DFT results

Formula & System & Functional & Result \\
\hline
first intermediate in the aqueous cleavage of the Si-O bond of Si(NH2)2(OH)-OSiH3 (a cluster model of silicon oxynitride) by HF2⁻ & 3 further explicit waters, etchant at 1 mol/L, associative path; at this point: adduct & ωB97M-V/SMD//B3LYP-D4 & Wiberg bond order (WBO) of the silicon–oxygen bond to the leaving group 0.66; intrinsic atomic orbital partial charge on the central silicon atom 1.85 e; IAO-derived partial atomic charge on the O being displaced -1.03 e; Wiberg bond index of the newly formed Si–F bond 0.49 \\
the second transition state in the aqueous cleavage of the Si-O bond of Si(OH)3-OSiH3 (a cluster model of SiO2) by acid hydrolysis with H3O⁺ & 2 further explicit waters, etchant at 1 mol/L, associative path; at this point: Si-O breaks and H transfer & ωB97M-V/SMD//B3LYP-D4 & Wiberg bond order (WBO) of the silicon–oxygen bond to the leaving group 0.28; intrinsic atomic orbital partial charge on the central silicon atom 1.91 e; IAO-derived partial atomic charge on the O being displaced -0.82 e \\